Computed values

| Crystal | Symmetry | Case | Functional | Remark | Result |
|---|---|---|---|---|---|
| BaHCl (barium hydride chloride) | P6$_{3}$/mmc | - | DFT-PBE | - | lowest optical phonon at the zone centre (negative if imaginary) 60.76 cm⁻¹ |
| Al$_{2}$LaO$_{6}$Ti | R32 | - | DFT-PBE | - | lowest optical phonon at the zone centre (negative if imaginary) -210.9 cm⁻¹ |
| Co$_{2}$Cu$_{2}$N | P4/mmm | - | PET-OMat-S (machine-learned potential) | - | lowest optical phonon at the zone centre (negative if imaginary) 71.19 cm⁻¹ |
| wurtzite gallium phosphide | - | - | MACE-MPA-0 (machine-learned potential) | - | lowest optical phonon at the zone centre (negative if imaginary) 83.64 cm⁻¹ |
| galena (PbS) | Fm-3m | +1% biaxial strain in the (001) plane, other dimensions held | PET-OMat-S (machine-learned potential) | - | lowest optical phonon at the zone centre (negative if imaginary) -25.37 cm⁻¹ |
| O$_{2}$SnZn | P4/nmm | - | rev-vdW-DF2 | - | lowest optical phonon at the zone centre (negative if imaginary) -129.1 cm⁻¹ |
| Al$_{3}$O$_{6}$Sc | Pm | - | MACE-MPA-0 (machine-learned potential) | - | lowest optical phonon at the zone centre (negative if imaginary) 114.6 cm⁻¹ |
| BGa$_{7}$N$_{8}$ | Pm | - | PET-OMAD-S (machine-learned potential) | - | lowest optical phonon at the zone centre (negative if imaginary) 138.5 cm⁻¹ |
| MoTe$_{2}$ (molybdenum ditelluride) | - | two-dimensional (2D) nanosheet, isotropic in-plane strain of +1% | MACE-MPA-0 (machine-learned potential) | - | lowest optical phonon at the zone centre (negative if imaginary) 109.8 cm⁻¹ |
| In$_{3}$NP$_{2}$ | P3m1 | - | DFT-PBEsol | - | lowest optical phonon at the zone centre (negative if imaginary) 44.66 cm⁻¹ |
| MgO$_{2}$Zn | R3m | - | DFT-r2SCAN | - | lowest optical phonon at the zone centre (negative if imaginary) 120.9 cm⁻¹; mean electronic relative permittivity 3.475; long-wavelength refractive index (mean over directions) 1.864 |
| Ge$_{2}$PbSn | Cm | - | PET-OMat-S (machine-learned potential) | - | lowest optical phonon at the zone centre (negative if imaginary) 23.74 cm⁻¹ |
| GeNbSiW | Pmm2 | - | PET-OMAD-S (machine-learned potential) | - | lowest optical phonon at the zone centre (negative if imaginary) 84.17 cm⁻¹ |
| InS (indium monosulfide) | Pnnm | +3.6% biaxial (100) strain at constant perpendicular cell length | MACE-MPA-0 (machine-learned potential) | doubtful: it relaxed to a cell whose proportions differ from the given one's by over 8% | lowest optical phonon at the zone centre (negative if imaginary) 46.12 cm⁻¹ |
| HgMg$_{2}$SeTe$_{2}$ | P3m1 | +2.4% biaxial (0001) strain at constant perpendicular cell length | PBE+D3(BJ) | - | lowest optical phonon at the zone centre (negative if imaginary) 17.54 cm⁻¹ |
| wurtzite gallium antimonide | P6$_{3}$mc | - | DFT-r2SCAN | - | lowest optical phonon at the zone centre (negative if imaginary) 40.42 cm⁻¹ |